Simulation summary

NbOBrI2 (C2/m), under 4 GPa pressure / GW (G0W0 from r2SCAN) / computed band-gap energy 1.84 eV
ScNi2Zn (P4/mmm) / r2SCAN+rVV10 / computed band-gap energy 0.00 eV
C5FeO5 (C2/c) / r2SCAN+rVV10 / computed band-gap energy 3.83 eV
InAl5P6 (C222), (001)-plane biaxial strain: -2.25%, cell clamped out of plane / HSE06@PBE / computed band-gap energy 2.16 eV